Calculated properties

Q: What does r2SCAN+rVV10 give for polar orthorhombic (Pca21) HfO2 with Al on 6.25% of the cation sites, Ti on 3.12% of the cation sites and compensating vacancies on 1.56% of the O sites (stress-free, one quasi-random Hf29Al2TiO63 cell, uniform polarization reversal with oxygen crossing the cation planes, through Pbcm) (remark: not checked against measurements)?
A: The switching barrier is 151.3 meV per formula unit, the energy of the reversed state relative to the start, with the dopants left in place is 12.0 meV per formula unit and the spontaneous polarization (half the charge switched along c) is 74.2 μC/cm².

Q: What does HISS give for strontium incorporated on the hafnium sublattice neighboring hydrogen in an interstitial position in monoclinic HfO2 (P2_1/c, monoclinic) (net spin moment: 0 μB for charge +1, 1 μB for charge 0) (remark: one charge is never the lowest (negative U); such values missed their lab check)?
A: The effective phonon energy (charge +1, along the +1/0 configuration coordinate) is 43 meV, the relaxation energy (charge 0, from the geometry of charge +1) is 4.71 eV, the Huang Rhys factor (charge 0, from the geometry of charge +1) is 160 and the effective phonon energy (charge 0, along the +1/0 configuration coordinate) is 29 meV.

Task: estimate the rev-vdW-DF2//r2SCAN+rVV10 result for the reaction Rh(hfac)* + Hhfac(g) → Rh(hfac)2* + 0.5 H2(g) at the added Rh atom (originally bonded to 3 Rh) on Rh(111) (one adatom) (1.55 nm² surface cell) (remark: not checked against measurements; crowded by its periodic images; its electronic state is in doubt; r2SCAN+rVV10's magnetism here may be an artefact).
Answer: reaction energy of the ligand's uptake -2.34 eV

Task: estimate the PBEsol (partly with r2SCAN force constants) + T-matrix and Boltzmann transport result for zinc incorporated on the boron sublattice in zinc blende BN (q = +1, S = 2/2, without phonon–carrier scattering, n_def = 1×10²⁰ cm⁻³) (remark: the same calculation in r2SCAN missed its lab check on dopants that give free carriers; the defect's scattering is probably a little low; leaves out scattering by the defect's spin or reorientation; rough, as its spin state depends on the k-points).
Answer: lattice thermal conductivity at 200 K 452 W/(m K), lattice thermal conductivity at 400 K 280 W/(m K) and lattice thermal conductivity at 600 K 242 W/(m K)

Task: estimate the HSE06 result for Pb on Mg's site in MgO (Fm-3m) (in its lowest form at each charge) (remark: the supercell may bias an open shell's anisotropy; not checked against measurements).
Answer: transition level above the valence band top at a hydrostatic volume change of -1.5% (+1/0) 3.174 eV, transition level above the valence band top at a hydrostatic volume change of +1.5% (+1/0) 3.026 eV, transition level above the valence band top at -2% biaxial strain in the (001) plane (+1/0) 3.195 eV, transition level above the valence band top at +2% biaxial strain in the (001) plane (+1/0) 2.950 eV, transition level above the valence band top at -1% strain under uniaxial stress along [110] (+1/0) 3.099 eV and transition level above the valence band top at +1% strain under uniaxial stress along [110] (+1/0) 3.022 eV

Task: estimate the HSE06 ΔSCF on r2SCAN+rVV10 geometries result for an N atom (in a molecule with no bond to the surface; bonded to C and N; accepting an H bond from O) of intact adsorbed 1,2,4-triazole on SiO2(101) (α-cristobalite, single SiOH: 4.9 nm⁻²) (at a coverage of 0.61/nm²) (remark: its lab check passed, but had no case like this).
Answer: core-level N 1s binding energy (from the vacuum level of the adsorbate-free surface, calibrated to one measured line) 406.22 eV

Task: estimate the ωB97M-V//ωB97X-D3(BJ) result for the gas-phase dissociation InCl2(OtBu) → InCl2 + OtBu (remark: not checked against measurements).
Answer: bond dissociation energy at 0 K 3.04 eV

Task: estimate the HSE06 result for a substitutional carbon dopant neighboring hydrogen in an interstitial position in Si (net spin moment: 0 μB for charge +1, 1 μB for charge 0) (remark: such values missed their lab check).
Answer: emission width at 0 K (electron capture at charge +1) 0.10 eV

Q: What does rev-vdW-DF2 give for CH3O* on Si-terminated tetragonal WSi2(112) (surface cell area 1.24 nm²) (remark: the surface itself rearranges; may be far too high, as forms that rebuild the surface were set aside)?
A: The work function (11.3 per nm²) is 2.56 eV and the mean Bader charge per adsorbate (11.3 per nm²) is -0.81 e.

Q: What does LAK on r2SCAN geometries give for a Ga atom (bonded to 4 O; 3.35 Å from the defect) at an O vacancy holding two H (charge 0; as two H on metals; the missing O was bonded to 3 In and 1 Zn; nearest metals In at 1.8 Å, Zn at 2.0 Å, In at 2.2 Å, In at 2.6 Å and Ga at 3.5 Å) in amorphous InGaZnO4 (remark: such values missed their lab check; a learned potential made the glass; includes a lasting rearrangement of the glass; the sign means little, as η is near 1)?
A: The quadrupole coupling C_Q of ⁷¹Ga is -9.7 MHz.

Task: estimate the LDA result for t-ZrO2 (P42/nmc) with 3.12% N on the anion sites and 1.56% compensating O vacancies (per O site) (Zr32O61N2 cell, energetically most favorable orientation of this phase when held to the polar phase's (001) plane at 0% equibiaxial strain) (remark: not checked against measurements).
Answer: mean optical permittivity 5.66

Q: What does r2SCAN+rVV10//rev-vdW-DF2 give for the reaction OBO* → BO* + O* on Ir(111) (remark: the same calculation in rev-vdW-DF2 missed its lab check)?
A: The activation barrier from the adsorbed reactant is 1.57 eV.

Q: What does r2SCAN give for an In atom (bonded to 6 O at 2.10 to 2.31 Å) in amorphous In-Ga-Zn-O (In:Ga:Zn = 2:2:1) (no defects, quench #4) (remark: such values missed their lab check, which had only other elements; a learned potential made the glass)?
A: The quadrupole coupling C_Q of ¹¹⁵In is 148 MHz and the field-gradient asymmetry η is 0.81.

Task: estimate the ωB97M(2) with measured sublimation enthalpies and rev-vdW-DF2's formation energy of the solid result for the reaction Mo(C6H6)2(gas) + 2 SiH3N(CH3)2(gas) ⟶ MoSi2(solid) + 2 C6H6(gas) + 2 CH3NCH2(gas) + 4 H2(gas) (remark: the same calculation in ωB97M-V missed its lab check).
Answer: reaction enthalpy at 298 K -0.24 eV

Q: What does r2SCAN + Boltzmann transport give for Al-terminated θ-CuAl2(110) with 16.0 O atoms per nm², deposited at random and annealed (mean of 2 samples, cut with its top layer 1.35 Å above the next (Al) layer, termination variant 1, 163 Å² surface cell) (remark: this method missed its lab check on pure metals)?
A: The diffuseness 1 - p of electron scattering (share of drift momentum lost, 0 if specular) is 0.708, the added resistivity times thickness per surface of a thick film (averaged over current directions) is 9.27 μΩ cm nm, the added resistivity times thickness per surface of a thick film (current along [001]) is 9.03 μΩ cm nm and the added resistivity times thickness per surface of a thick film (current along [1-10]) is 9.49 μΩ cm nm.

Task: estimate the transition-state theory on r2SCAN+rVV10 result for the reaction HfCp(NMe2)3 → C11H22HfN3* + H* (by C-H scission; HfCp(NMe2)3 = (cyclopentadienyl)tris(dimethylamido)hafnium) at a full inhibitor layer of butanethiol (bound by BuSH → C4H9S* + ½ H2; 5.7 per nm²), less one molecule per cell, on bare Ru(0001) (1.57 nm² cell, gas at 10 Pa) (remark: not checked against measurements; a higher saddle may lie on the way; an unconfirmed saddle; with estimated vibrations).
Answer: Arrhenius activation energy of the reaction from the adsorbed state (250 °C) 2.28 eV, log10 of the prefactor of the reaction from the adsorbed state in s⁻¹ (250 °C) 8.4, log10 of the rate constant of the reaction from the adsorbed state in s⁻¹ (250 °C) -13.6 and log10 of the reaction probability per collision (250 °C) -26.7

Q: What does PBEsol give for an ordered alloy with boron at a site fraction x = 1/16 on the germanium sublattice of Ge (Fd-3m, cubic) (electrically neutral F-43m cell of Ge15B, tensile test along [111], fully relaxed apart from the imposed strain) (remark: not checked against measurements; earlier instabilities weren't tested)?
A: The ideal tensile strength (first peak of the true stress) is 14.0 GPa, the engineering tensile strain at the peak stress is 16.1 % and the change in the ideal tensile strength from the pure host's is 3.2 %.

Q: What does RPBE give for a substitutional chromium dopant in alpha-Ti (remark: the same calculation in PBEsol missed its lab check)?
A: The lowest principal value of the elastic dipole (positive if it expands the crystal) is -2.8 eV, the middle principal value of the elastic dipole (positive if it expands the crystal) is -2.0 eV and the highest principal value of the elastic dipole (positive if it expands the crystal) is -2.0 eV.

Q: What does r2SCAN-D4//ωB97X-D3(BJ) give for the gas-phase dissociative electron attachment e⁻ + AlMe2(NEt2) → AlMe(NEt2)⁻ + CH3 (remark: not checked against measurements)?
A: The thermochemical threshold energy at 0 K is 2.41 eV.

Task: estimate the HSE06 (partly with r2SCAN force constants) + T-matrix and Boltzmann transport result for a vacant N lattice site in Al1 N1 (direction-averaged, q = +3, n_def = 1e20 cm⁻³, carrier-phonon scattering not included) (remark: the same calculation in r2SCAN missed its lab check on dopants that give free carriers; the defect's scattering is probably a little low; a lower structure may have been missed; this charge state may not be the stable one).
Answer: reduction of the lattice thermal conductivity at 300 K 59 % and added thermal resistivity at 300 K 4.2 m K/kW

Task: estimate the PBEsol ΔSCF on r2SCAN+rVV10 geometries result for a Cl atom (in Cl3MoO; bonded to Mo, and to Al of the surface; Cl-Mo 2.52 Å, Cl-surface Al 2.44 Å) of reacted MoOCl4 (split into Cl3MoO (on Al and Ni) and Cl (on Al and Ni)) on pristine NiAl (110) facet (at a coverage of 1.08/nm²) (remark: not checked against measurements; other products may be lower).
Answer: core-level Cl 2p3/2 binding-energy shift (relative to Cl bonded to Mo in gaseous MoOCl4, after adding the adsorbate-free surface's work function) -2.40 eV

Task: estimate the PBE0-D3(BJ)//ωB97X-D3(BJ) result for an intermediate of the gas-phase ligand exchange TiCl4 + Al(N(CH3)2)3 → Ti(N(CH3)2)Cl3 + Al(N(CH3)2)2Cl (S = 0, new bonds formed and old bonds not yet broken) (remark: not checked against measurements).
Answer: enthalpy at 298 K relative to the separated reactants -125.9 kJ/mol

Task: estimate the B2GP-PLYP-D3(BJ)//ωB97X-D3(BJ) result for the gas-phase dissociative ionization e⁻ + La(iPrCp) → La + iPrCp⁺ (rearranged) + 2 e⁻ (remark: not checked against measurements; a ground state's spin is unsure; spin-contaminated; an atom's spin-orbit lowering may be too small).
Answer: thermochemical threshold energy at 0 K 11.25 eV

Q: What does binary-encounter-Bethe (BEB) theory on Hartree-Fock orbitals with an ωB97M-V threshold give for gaseous SbH2Et (name: ethyldihydridoantimony) (remark: not checked against measurements)?
A: The electron-impact ionization rate coefficient (Maxwellian electrons, kT = 2 eV) is 4.6e-16 m³/s, the electron-impact ionization rate coefficient (Maxwellian electrons, kT = 3 eV) is 3.2e-15 m³/s, the electron-impact ionization rate coefficient (Maxwellian electrons, kT = 5 eV) is 1.9e-14 m³/s and the electron-impact ionization rate coefficient (Maxwellian electrons, kT = 10 eV) is 8.7e-14 m³/s.

Q: What does PBE0-D3(BJ)//ωB97X-D3(BJ) give for the product complex of the gas-phase reaction HN(CH3)2 + Si(OCH3)(OSiH3)3 → Si(OH)(OSiH3)3 + N(CH3)3 (singlet; second reactant: a molecular model of a methoxy group; surface modeled: silica) (remark: not checked against measurements)?
A: The enthalpy at 298 K relative to the separated reactants is -90.7 kJ/mol.

Q: What does RPBE//rev-vdW-DF2 give for the reaction Ir(acac)2* → Ir(acac)* + acac* on Si-terminated IrSi(011) (axes b < a < c) (acac: acetylacetonate) (remark: this method puts whole depositions too far uphill)?
A: The reaction energy (each species adsorbed separately) is -0.07 eV.

Q: What does r2SCAN give for Mo (Im-3m) (in tension along [221], other stresses relaxed)?
A: The true tensile stress (at 1% tensile strain) is 2.71 GPa, the true tensile stress (at 2.5% tensile strain) is 6.65 GPa, the true tensile stress (at 5% tensile strain) is 12.4 GPa, the true tensile stress (at 7.5% tensile strain) is 17.2 GPa, the true tensile stress (at 10% tensile strain) is 21.0 GPa and the true tensile stress (at 12.5% tensile strain) is 23.6 GPa.

Q: What does r2SCAN give for rhodium incorporated on the silicon sublattice in zinc blende Si0.5Ge0.5 (atomically ordered alloy, defect with charge q = -1) (remark: metastable, as the same atoms form a lower defect)?
A: The Bader charge of Si (mean over 2 atoms 4.1 Å from the defect's centre, the lower in value of 2 sorts there) is 0.32 e and the Bader charge of Si (mean over 2 atoms 4.1 Å from the defect's centre, the higher in value of 2 sorts there) is 0.42 e.

Q: What does r2SCAN+rVV10 give for the reaction Ga(OiPr)2* + F* → Ga vacancy + GaF(OiPr)2(g) at a top Ga atom (originally bonded to 3 F and 2 O) on F-terminated β-Ga2O3(010) (11.6 F/nm²) (1.37 nm² surface cell) (remark: not checked against measurements; a state may be metastable; the surface is metastable, as it has a lower form)?
A: The desorption energy of the etch product is 5.88 eV.

Q: What does r2SCAN+rVV10 give for the reaction Si-F + HBr → Si-Br + HF of one molecule with one Si-F bond in F-doped silicon oxide (SiOF) with 7 at.% F (amorphous Si36F8O68 model) (attack at Si bearing 1 F and 3 O, leaving F attached to 1 Si, at one 1.58 Å bond selected for a low-energy TS) (remark: the glass is a bond-switching model)?
A: The zero-point correction to the energy of the molecule beside the bond before it reacts (relative to the free gas and the empty glass) is 0.03 eV, the zero-point correction to the transition-state energy (relative to the free gas and the empty glass) is 0.01 eV and the zero-point correction to the reaction energy (from the free gas and the empty glass, with the by-product removed to the gas) is 0.04 eV.

Q: What does RPBE on rescaled r2SCAN geometries give for a free-standing [10-10] nanowire (d = 0.92 nm) of hexagonal Mo1 P1 (P-6m2, hexagonal) (26 atoms per unit cell, composition Mo13P13) (remark: functionals differ widely on its moments)?
A: The largest atomic magnetic moment is 0.55 μB, the lowest atomic magnetic moment (negative if opposed to the largest) is -0.55 μB and the net sum of the atomic magnetic moments (per 26-atom cell) is 0.00 μB.

Q: What does r2SCAN+rVV10 give for wurtzite GaN doped with 4.17% Yb on the cation sites (σ = 0, Ga46Yb2N48 SQS (one configuration), lowest path found for P reversal of 48 f.u., no constraint on the path) (remark: not checked against measurements)?
A: The switching barrier is 114.4 meV per formula unit.